| Compound | Space group | Case | Functional | Remark | Result |
|---|---|---|---|---|---|
| K2CN2 | C2/m, No. 12 | - | MS0 | - | calculated smallest direct gap 3.831 eV |
| Na3Ag3Sb2 | R-3m, No. 166 | - | r2SCAN | doubtful | mean electron effective mass 0.19 m_e |
| MoWO5 | Amm2, No. 38 | - | PBEsol | - | elastic Debye temperature 526.7 K |
| Zr4TiZn | P4/mmm | - | rMS-RPBEl | doubtful: it includes the strain energy of another functional's geometry | formation energy -0.06 eV/atom |
| CuPt-ordered GaAlAs2 | R3m, No. 160 | (0001) biaxial strain, ε = -0.75% | HSE12s | - | calculated smallest direct gap 1.934 eV |
| CrB-type TaB | - | +3% shear, axes [100] and [010] | PBEsol | - | lowest optical phonon at the zone centre (negative if imaginary) 170.3 cm⁻¹ |
| NaAgGa2S2Te2 | C2, No. 5 | - | r²SCAN+D3(BJ)-ATM | - | calculated band gap 1.85 eV |
| V3FeO6 | R3, No. 146 | - | BEEF-vdW | - | calculated band gap 0.00 eV |